With ωB97M(2)//PBE0-D3(BJ), we obtain for the gas-phase reaction [AgBr]2 → 2 AgBr (remark: not checked against measurements) an enthalpy of dissociation at 298 K of 191.8 kJ mol⁻¹.
Calculations on the gas-phase reaction Sc2(N(CH3)2)6 → 2 Sc(N(CH3)2)3 with RPBE//PBE0-D3(BJ) (remark: not checked against measurements) yield a ΔH_diss(298 K) of 130.6 kJ mol⁻¹.
With ωB97M-V//PBE0-D3(BJ), we obtain for the gas-phase reaction [BH2(OMe)]2 → 2 BH2(OMe) (remark: not checked against measurements) an enthalpy of dissociation at 298 K of 45.3 kJ mol⁻¹, a ΔrG (298 K, 1 bar) of -11 kJ mol⁻¹, a ΔrG (500 K, 1 bar) of -50 kJ mol⁻¹ and a ΔrG (700 K, 1 bar) of -88 kJ mol⁻¹.
With CCSD(T)//PBE0-D3(BJ), we obtain for the gas-phase reaction [GaCl2I]2 → 2 GaCl2I an enthalpy of dissociation at 298 K of 91.1 kJ mol⁻¹.
With ωB97M(2)//PBE0-D3(BJ), we obtain for the gas-phase reaction [BeF2]2 → 2 BeF2 (remark: not checked against measurements) an enthalpy of dissociation at 298 K of 144.8 kJ mol⁻¹.
With CCSD(T)//PBE0-D3(BJ), we obtain for the gas-phase reaction [MgMe2]2 → 2 MgMe2 (remark: not checked against measurements) an enthalpy of dissociation at 298 K of 106.6 kJ mol⁻¹.
With r2SCAN-D4//PBE0-D3(BJ), we obtain for the gas-phase reaction [Y(SMe)3]2 → 2 Y(SMe)3 (remark: not checked against measurements) an enthalpy of dissociation at 298 K of 292.6 kJ mol⁻¹.
Calculations on the gas-phase reaction [SrI2]2 → 2 SrI2 with CCSD(T)//PBE0-D3(BJ) (remark: not checked against measurements) yield an enthalpy of dissociation at 298 K of 220.8 kJ mol⁻¹.
With CCSD(T)//PBE0-D3(BJ), we obtain for the gas-phase reaction [BeH2]2 → 2 BeH2 (remark: not checked against measurements) an enthalpy of dissociation at 298 K of 131.6 kJ mol⁻¹.
With CCSD(T)//PBE0-D3(BJ), we obtain for the gas-phase reaction [In(NCO)3]2 → 2 In(NCO)3 (remark: not checked against measurements) an enthalpy of dissociation at 298 K of 180.2 kJ mol⁻¹.
With PBE0-D3(BJ), we obtain for the gas-phase reaction [TiEt4]2 → 2 TiEt4 (remark: not checked against measurements; the dimer is a loose pair) an enthalpy of dissociation at 298 K of 24.4 kJ mol⁻¹ and a ΔS(298 K, 1 bar) for the reaction of 202 J/(mol K).
Calculations on the gas-phase reaction [Mg(OSiMe3)2]2 → 2 Mg(OSiMe3)2 with ωB97M(2)//PBE0-D3(BJ) (remark: not checked against measurements) yield an enthalpy of dissociation at 298 K of 271.3 kJ mol⁻¹.
Calculations on the gas-phase reaction [SiF2]2 → 2 SiF2 with CCSD(T)//PBE0-D3(BJ) (remark: not checked against measurements) yield an enthalpy of dissociation at 298 K of 9.8 kJ mol⁻¹.
Calculations on the gas-phase reaction [TiF4]2 → 2 TiF4 with ωB97M(2)//PBE0-D3(BJ) (remark: not checked against measurements) yield an enthalpy of dissociation at 298 K of 37.6 kJ mol⁻¹.
With PBE0-D3(BJ), we obtain for the gas-phase reaction [MoI4]2 → 2 MoI4 (remark: not checked against measurements; a ground state's spin is unsure) an enthalpy of dissociation at 298 K of 59.2 kJ mol⁻¹ and a ΔS(298 K, 1 bar) for the reaction of 173 J/(mol K).
Calculations on the gas-phase reaction [La(OiPr)3]2 → 2 La(OiPr)3 with ωB97M-V//PBE0-D3(BJ) (remark: not checked against measurements) yield an enthalpy of dissociation at 298 K of 236.5 kJ mol⁻¹, a ΔrG (298 K, 1 bar) of 165 kJ mol⁻¹, a ΔrG (500 K, 1 bar) of 114 kJ mol⁻¹ and a ΔrG (700 K, 1 bar) of 63 kJ mol⁻¹.
With CCSD(T)//PBE0-D3(BJ), we obtain for the gas-phase reaction [Cu(NEt2)]2 → 2 Cu(NEt2) (remark: not checked against measurements) an enthalpy of dissociation at 298 K of 272.3 kJ mol⁻¹.
With ωB97M(2)//PBE0-D3(BJ), we obtain for the gas-phase reaction [Ta(OH)5]2 → 2 Ta(OH)5 (remark: not checked against measurements) an enthalpy of dissociation at 298 K of 159.3 kJ mol⁻¹.
Calculations on the gas-phase reaction Cu2Cl2 → 2 CuCl with CCSD(T)//PBE0-D3(BJ) (remark: not checked against measurements) yield a ΔH_diss(298 K) of 222.9 kJ mol⁻¹.
Calculations on the gas-phase reaction [Mg(NEtMe)2]2 → 2 Mg(NEtMe)2 with r2SCAN-D4//PBE0-D3(BJ) (remark: not checked against measurements) yield an enthalpy of dissociation at 298 K of 248.2 kJ mol⁻¹.
With ωB97M(2)//PBE0-D3(BJ), we obtain for the gas-phase reaction [CuI]2 → 2 CuI (remark: not checked against measurements) an enthalpy of dissociation at 298 K of 247.5 kJ mol⁻¹.
Calculations on the gas-phase reaction [InI3]2 → 2 InI3 with CCSD(T)//PBE0-D3(BJ) yield an enthalpy of dissociation at 298 K of 99.2 kJ mol⁻¹.
Calculations on the gas-phase reaction [Y(OMe)3]2 → 2 Y(OMe)3 with r2SCAN-D4//PBE0-D3(BJ) (remark: not checked against measurements) yield an enthalpy of dissociation at 298 K of 247.3 kJ mol⁻¹.
With PBE0-D3(BJ), we obtain for the gas-phase reaction Nb2I10 → 2 NbI5 (remark: not checked against measurements) a ΔH_diss(298 K) of 74.3 kJ mol⁻¹ and a reaction entropy change, ΔSr, at 298 K and 1 bar of 205 J/(mol K).
Calculations on the gas-phase reaction [Mg(OiPr)2]2 → 2 Mg(OiPr)2 with ωB97M-V//PBE0-D3(BJ) (remark: not checked against measurements) yield an enthalpy of dissociation at 298 K of 292.6 kJ mol⁻¹, a ΔrG (298 K, 1 bar) of 227 kJ mol⁻¹, a ΔrG (500 K, 1 bar) of 181 kJ mol⁻¹ and a ΔrG (700 K, 1 bar) of 135 kJ mol⁻¹.
Calculations on the gas-phase reaction [MoO2Cl2]2 → 2 MoO2Cl2 with CCSD(T)//PBE0-D3(BJ) (remark: not checked against measurements; the dimer is a loose pair) yield an enthalpy of dissociation at 298 K of 26.9 kJ mol⁻¹.
Calculations on the gas-phase reaction [GaH2F]2 → 2 GaH2F with ωB97M-V//PBE0-D3(BJ) (remark: not checked against measurements) yield an enthalpy of dissociation at 298 K of 161.4 kJ mol⁻¹, a ΔrG (298 K, 1 bar) of 110 kJ mol⁻¹, a ΔrG (500 K, 1 bar) of 75 kJ mol⁻¹ and a ΔrG (700 K, 1 bar) of 42 kJ mol⁻¹.
With RPBE//PBE0-D3(BJ), we obtain for the gas-phase reaction Ti2Cl8 → 2 TiCl4 (remark: not checked against measurements) a ΔH_diss(298 K) of -16.8 kJ mol⁻¹.
Calculations on the gas-phase reaction [GaH2(OMe)]2 → 2 GaH2(OMe) with ωB97M(2)//PBE0-D3(BJ) (remark: not checked against measurements) yield an enthalpy of dissociation at 298 K of 189.1 kJ mol⁻¹.
With r2SCAN-D4//PBE0-D3(BJ), we obtain for the gas-phase reaction [BMe2Cl]2 → 2 BMe2Cl (remark: not checked against measurements; the dimer is a loose pair) an enthalpy of dissociation at 298 K of 11.6 kJ mol⁻¹.
With ωB97M(2)//PBE0-D3(BJ), we obtain for the gas-phase reaction [Be(NH2)2]2 → 2 Be(NH2)2 (remark: not checked against measurements) an enthalpy of dissociation at 298 K of 202.7 kJ mol⁻¹.
With ωB97M(2)//PBE0-D3(BJ), we obtain for the gas-phase reaction [Zn(NiPr2)2]2 → 2 Zn(NiPr2)2 (remark: not checked against measurements) an enthalpy of dissociation at 298 K of 83.6 kJ mol⁻¹.